Q: What does RPBE//rev-vdW-DF2 give for the reaction Ru(cod)(CO)3(g) + 2 chd(g) → Ru(s) + 10/3 C6H6(g) + 3 CO(g) + 4 H2(g) (chd: 1,3-cyclohexadiene, cod: 1,5-cyclooctadiene) (remark: this method missed its lab check, putting depositions too far uphill)?
A: The reaction energy from total electronic energies is 1.52 eV, the free energy change of the reaction at 200 °C, 1 bar of each gas is -4.20 eV, the free energy change of the reaction at 300 °C, 1 bar of each gas is -5.17 eV and the free energy change of the reaction at 400 °C, 1 bar of each gas is -6.15 eV.

Q: What does RPBE//rev-vdW-DF2 give for the overall reaction MoO2Cl2(g) + 3 CH3OH(g) → Mo(s) + 3 HCHO(g) + 2 HCl(g) + 2 H2O(g) (remark: this method missed its lab check, putting depositions too far uphill)?
A: The reaction energy from total electronic energies is 3.99 eV, the free energy change of the reaction at 200 °C, 1 bar of each gas is 1.63 eV, the free energy change of the reaction at 300 °C, 1 bar of each gas is 1.23 eV and the free energy change of the reaction at 400 °C, 1 bar of each gas is 0.83 eV.

Task: estimate the rev-vdW-DF2 result for the reaction IrCp(CO)2(g) + AlI3(g) + 1/2 H2(g) → IrAl(s) + CpH(g) + 2 CO(g) + 3/2 I2(g) (remark: this method missed its lab check, putting depositions too far uphill).
Answer: reaction energy from total electronic energies 2.06 eV, free energy change of the reaction at 200 °C, 1 bar of each gas 0.75 eV, free energy change of the reaction at 300 °C, 1 bar of each gas 0.49 eV and free energy change of the reaction at 400 °C, 1 bar of each gas 0.24 eV

Q: What does RPBE//rev-vdW-DF2 give for the reaction Rh(acac)3(g) + 15/2 H2(g) → Rh(s) + 6 CO(g) + 9 CH4(g) (acac: acetylacetonate) (remark: this method missed its lab check, putting depositions too far uphill)?
A: The reaction energy from total electronic energies is -3.34 eV, the free energy change of the reaction at 200 °C, 1 bar of each gas is -8.47 eV, the free energy change of the reaction at 300 °C, 1 bar of each gas is -9.61 eV and the free energy change of the reaction at 400 °C, 1 bar of each gas is -10.70 eV.